First-principles data

We ran HSE06-D3(BJ)//r2SCAN+rVV10 on the reaction NH2* → NH2(g) (desorption of a radical) at a surface Si atom on 4H-SiC(11-20) with all other sites capped by H (C-H at a neighbouring site, 1.07 nm² periodic surface cell) (remark: not checked against measurements) and found that its desorption energy, ΔE_des is 4.61 eV.
When the reaction CH3* → CH3(g) (desorption of a radical) at a surface As atom on otherwise clean GaAs(001)-c(4×4)β (a neighbouring As bears nothing, the dimer is the middle one of its block, 1.28 nm² cell) is calculated with RPBE//r2SCAN+rVV10 (remark: not checked against measurements), the desorption energy, ΔE_des is 0.92 eV.
We ran r2SCAN+rVV10 on the reaction CH3* → CH3(g) (desorption of a radical) at a surface N adatom on otherwise H-covered InN(0001)-2×2 with N adatoms (a neighbouring In bears H, 1.30 nm² cell) (remark: not checked against measurements) and found that its desorption energy, ΔE_des is 3.61 eV.